First-principles data

crystal  symmetry  case  experimental value  functional  remark  result
Zr3Mn2Ag  P4/mmm  -  -  DFT-r2SCAN  -  Curie temp. 963 K; TMF 1250 K; Curie–Weiss temperature 1250 K; width of the magnon spectrum 367 meV; Dsw 738 meV Å²; exchange stiffness A 12 pJ/m
Pd3Pt2Sb2  C2/m  -  -  DFT-r2SCAN  -  Pt-site Vzz 7.81 ×10²¹ V/m²; Pt quadrupolar asymmetry parameter ηQ 0.41
Ruddlesden-Popper strontium orthostannate  I4/mmm  Sn_{i}  -  r²SCAN with HSE06 band edges  -  classical electron capture barrier ΔEb (initial charge +4) 0.09 eV
Yb on a β-Ga2O3 (-201) substrate  -  -  -  r²SCAN with HSE06 band edges  this method failed its lab check  n-SBH -0.48 eV; p-SBH 4.67 eV
Sr2Mn(BO3)2  R-3m  -  -  r²SCAN + SOC  -  MCA energy 0.018 meV per magnetic atom
4H-SiC–a-Sr0.8Ge0.2O1.2 interface  -  -  -  DFT-r2SCAN  a learned potential made the glass  mass density of the insulator 4.337 g/cm³; relative permittivity of the insulating film at optical frequencies 3.084
InAlN (In fraction 0.375)/AlN heterostructure, strained to GaN (0001)  -  -  -  HSE06 + SOC  this method failed a lab check: barrier for holes  ΔEv (In0.375Al0.625N relative to AlN) 0.385 eV
Ba2Y2O5  C2/m  Mn on Y's site  -  r²SCAN with HSE06 band edges  further charges may be stable  double donor level (+/2+) above Ev 1.16 eV; double donor level (+/2+) below Ec 3.19 eV
RbSnIO6  P6322  -  -  DFT-r2SCAN  -  rms atomic displacement of rubidium per Cartesian direction at 0 K 0.052 angstrom; rms atomic displacement of tin per Cartesian direction at 0 K 0.034 angstrom; rms atomic displacement of iodine per Cartesian direction at 0 K 0.032 angstrom; rms atomic displacement of oxygen per Cartesian direction at 0 K 0.058 angstrom
wurtzite zinc oxide  P63mc  with r2SCAN cell and atomic positions  band gap 3.2 eV (bulk)  G0W0 from HSE06  -  computed min. direct gap 3.81 eV
trigonal GeO2 (10-11)/orthorhombic Sc2Te3 (001)  -  -  -  r²SCAN+rVV10  -  work of separation (WoS) 0.86 J/m2; interface dipole Δ 0.34 eV
BaSrAg  C2/m  -  -  DFT-r2SCAN  -  orbital-resolved DOS at EF for Ba 5d (eV⁻¹ per Ba atom) 1.04; orbital-resolved DOS at EF for Sr 4d (eV⁻¹ per Sr atom) 0.77; orbital-resolved DOS at EF for Ag 4d (eV⁻¹ per Ag atom) 0.026